Calculations on tetragonal rutile O2V with RPBE yield a formation enthalpy of -2.39 eV/atom. Experimentally, it has a formation enthalpy of -713 kJ/mol, or -2.46 eV/atom (tetragonal).
Calculations on KLaTi2O6 (space group Fm-3m) with DFT (PBE) yield a volume per atom of 12.2 Å³ per atom.
Calculations on Co3Fe2O8V (space group R-3m) with PBE+U yield a total magnetic moment per atom of 0.00 Bohr magnetons per atom.
With DFT (PBEsol), we obtain for SrB12Si (space group P4/mmm) (remark: doubtful: the gap is so narrow that the bands may be crossed or inverted) a calculated minimum direct band gap of 0.110 eV.
With r2SCAN meta-GGA, we obtain for Ge2Si2Ti3V (space group Pmmm) (+1.6% biaxial strain in the (001) plane, other dimensions held) a mean distance to the closest neighbouring atom of 2.593 Å, a minimum first-shell coordination distance d_min of V of 2.571 Å and a largest V–ligand distance in the first coordination shell of 2.914 Å.
Calculations on Be2Zn2STe3 (space group Cm) with AM05 yield a volume per atom of 23.0 Å³ per atom.
Calculations on ordered CsI0.5Br0.5 (space group Fm-3m) (+0.8% biaxial strain in the (001) plane) with PBEsol0 yield a calculated band gap Eg of 5.76 eV.
Calculations on As3N5 (space group Imm2) (+1.2% biaxial strain in the (100) plane) with PBEsol+D3(BJ) yield an orientationally averaged effective hole mass (harmonic average) of 1.340 m0.